First-principles data

Compound	Space group	Case	Method	Remark	Result
gaseous CoF(OH)	-	name: fluoro(hydroxo)cobalt	ωB97X-D3(BJ)	-	Hirshfeld partial charge on cobalt 0.60 e; Hirshfeld partial charge on fluorine -0.34 e; Hirshfeld charge on the OH ligand -0.25 e; Hirshfeld Nα − Nβ for the Co atom 2.75; Hirshfeld Nα − Nβ for the F atom 0.10; Hirshfeld spin population on the hydroxo ligand 0.15
InGaZnO4 (amorphous, quench rate = 3 K/ps)	-	Zn atom (neighbours O at 1.92, 1.93, 2.06 and 2.18 Å; nearest metal Zn at 2.86 Å; 2.28 Å from the defect) at an O vacancy (charge +2; the missing O was bonded to 1 In, 1 Ga and 2 Zn; nearest metals Zn at 2.1 Å, In at 2.2 Å, Zn at 2.3 Å, Ga at 2.6 Å and Ga at 3.6 Å)	LAK on r²SCAN geometries	such values missed their lab check; a learned potential made the glass; includes a lasting rearrangement of the glass; the sign means little, as η is near 1	⁶⁷Zn NMR quadrupolar coupling parameter C_Q -20.0 MHz; EFG tensor asymmetry 0.92
amorphous In-Ga-Zn oxide (In:Ga:Zn = 1:1:2)	-	Zn atom (bonded to 4 O; 3.30 Å from the defect) at an O vacancy holding one H (charge -1; as H on metal; the missing O was bonded to 2 In and 2 Zn; nearest metals In at 1.7 Å, Zn at 1.9 Å, Zn at 2.0 Å, Zn at 2.6 Å and Zn at 3.3 Å)	r2SCAN	such values missed their lab check; a learned potential made the glass; it may ionize in a larger cell; metals trap two of the electrons, and in HSE06 such forms are almost never as stable as charge +1; includes a lasting rearrangement of the glass	⁶⁷Zn NMR quadrupolar coupling parameter C_Q -9.1 MHz; EFG tensor asymmetry 0.47
the reaction hfac* + H2O* → Hhfac* + OH* on Cu(111)	-	Hhfac: hexafluoroacetylacetone (enol), hfac: hexafluoroacetylacetonate	harmonic transition-state theory on RPBE//rev-vdW-DF2	a lower minimum lies just before the saddle	200 °C forward rate constant per site at unit coverages, log10(k/s⁻¹) 0.4; 300 °C forward rate constant per site at unit coverages, log10(k/s⁻¹) 2.1; 400 °C forward rate constant per site at unit coverages, log10(k/s⁻¹) 3.3
ZrO2 in the tetragonal P42/nmc structure with La replacing 6.25% of the cations, charge-balanced by vacancies on 1.56% of the O sites	-	polar-phase (111) in-plane lattice, ε∥ = -3%, this phase in its lowest-energy epitaxial orientation, single quasirandom Zr30La2O63 supercell	HSE06 on r²SCAN+rVV10 geometries	not checked against measurements; the tetragonal cell is distorted, and is tetragonal only on average	calculated Eg (counting any defect levels) 5.46 eV
bixbyite In2O3	Ia-3	N on O's site next to N on O's site, in its lowest form at each charge	DD-r²SCAN	not checked against measurements	relaxation volume in charge state +3 with the Fermi level at the valence band maximum 13.6 Å³; relaxation volume (charge state +3, electron reservoir at the CBM) 30.6 Å³
methylated amorphous SiO2 with 2.8 Si-CH3/nm² and 1.4 OH/nm² (model of SiOCH)	-	reaction OH* + triazole → C2H2N3* + H2O (triazole = 1,2,4-triazole), 1.45 nm² surface unit cell, gas-phase pressure of 10 Pa	transition-state theory on HSE06-D3(BJ)//r²SCAN+rVV10	r2SCAN+rVV10 missed its lab check on sticking probabilities; one patch of a glass that a learned potential made; the slab may have a lower form	Arrhenius activation energy of the reaction from the adsorbed state at 250 °C 1.53 eV; log10 of the rate constant from the adsorbed state in s⁻¹ at 250 °C -2.7; log10 kr (reverse reaction, kr in s⁻¹) at 250 °C 8.3; lg of the reactive collision probability at the surface at 250 °C -10.8
CoCl2_ads + SiH3_ads → CoCl_ads + SiH3Cl_ads over Co(0001)	-	-	harmonic transition-state theory on RPBE//rev-vdW-DF2	no saddle was found on the path; a reactant or product has no intact minimum	200 °C forward rate constant per site at unit coverages, log10(k/s⁻¹) 3.3; 300 °C forward rate constant per site at unit coverages, log10(k/s⁻¹) 5.6; 400 °C forward rate constant per site at unit coverages, log10(k/s⁻¹) 7.2
amorphous MoO3 slab with a surface OH density of 4.1 per nm², modeling the native oxide on molybdenum	-	bis(cyclopentadienyl)dihydridomolybdenum adsorbed, 1.46 nm² surface unit cell, gas-phase pressure of 10 Pa	transition-state theory on HSE06-D3(BJ)//r²SCAN+rVV10	not checked against measurements; one patch of a glass that a learned potential made	lg θeq for molecular adsorption at 250 °C, with no reactions considered 0.0
the reaction N2* → 2 N* on Rh(111) precovered with 9.9 O per nm²	-	1.01 nm² cell	harmonic transition-state theory on r²SCAN+rVV10//rev-vdW-DF2	the same calculation in rev-vdW-DF2 missed its lab check on clean surfaces' barriers; the barrier may be too high, as the path starts above the reactants' lowest state; the layer rearranges into a higher form than its reference, and a lower one may exist; the search may have missed a lower arrangement of the layer; the slab's lower magnetic state isn't used	log10 k_fwd (s⁻¹) at 200 °C -29.5; log10 k_fwd (s⁻¹) at 300 °C -22.8; log10 k_fwd (s⁻¹) at 400 °C -18.0; decadic logarithm of the reactive sticking coefficient at 300 °C in the absence of blocking by the layer -34.6
dissociative electron capture by gaseous MgCl(NCO) to give Mg(NCO) + Cl⁻	-	-	CCSD(T)//ωB97X-D3(BJ)	not checked against measurements	thermochemical threshold at 0 K 1.24 eV
4-cation-layer unsupported (101) slab of anatase TiO2 (space group I41/amd)	-	2×1 supercell, 4 HF adsorbed on each surface per 39 Å² cell	LDA on r²SCAN+rVV10 geometries	not checked against measurements; some molecules are loosely bound and turn easily; sensitive to the arrangement of H	magnitude of the vacuum potential step across the slab 0.39 eV
amorphous In-Ga-Zn oxide (In:Ga:Zn = 1:4:1)	-	Ga atom (neighbours O at 1.81, 1.85, 1.87 and 1.90 Å; nearest metal Ga at 3.19 Å; 6.79 Å from the defect) at an O vacancy holding one H (charge 0; as H on metal; the missing O was bonded to 1 In, 2 Ga and 1 Zn; nearest metals Ga at 1.8 Å, Zn at 2.1 Å, In at 2.3 Å, Ga at 2.5 Å and Ga at 3.5 Å)	HSE06 on r²SCAN geometries	a learned potential made the glass; it may ionize in a larger cell; this form is never the stable one in HSE06	site-projected s spin magnetisation (PAW sphere) 0.010 electrons; atomic p spin population (PAW sphere) 0.006 electrons; on-site d spin population (PAW sphere) 0.001 electrons
the aqueous cleavage of the Ge-H bond of Ge(GeH3)3-H (a cluster model of germanium) by OH⁻	-	3 further explicit waters, etchant at 1 mol/L, an alternative to the lowest path found, direct path with no adduct	LC-ωPBE-D3(BJ)/SMD//B3LYP-D4	this method missed its lab check; ωB97M-V's barriers for Ge and SiGe are far above those from measured etch rates	maximum Gibbs energy rise from the reactants or any minimum to a later transition state at 25 °C 136.4 kJ/mol
O vacancy holding one H in amorphous Ga-Zn oxide (Ga:Zn = 1:2)	-	-	HSE06 (relaxed in HSE06)	a learned potential made the glass; not checked against measurements	standard deviation over sites of the reaction energy per H for filling the vacancy from H2 gas, charge state 0 empty and +1 filled, Fermi level at the CBM 0.27 eV; standard deviation over sites of the reaction energy per H for filling the vacancy from H2 gas, charge state +2 empty and +1 filled, Fermi level at the CBM 0.38 eV
freestanding polar orthorhombic (Pmn2_1) HfO2 (110) slab with 5 cation layers	-	planes indexed using lattice constants 3.4, 5.1, 3.8 Å, after adsorption of 2 H2O on each face of the 47 Å² cell	r²SCAN+rVV10	not checked against measurements; sensitive to the arrangement of H; the k-mesh can miss a band edge	higher of the two faces' vacuum levels minus the valence band edge energy 6.86 eV; ionization energy of the surface with the lower vacuum level 6.83 eV; EEA on the high-vacuum-level side of the film 2.37 eV; electron affinity (E_vac − EC), lower-E_vac surface 2.34 eV; calculated Eg (counting any surface states) 4.49 eV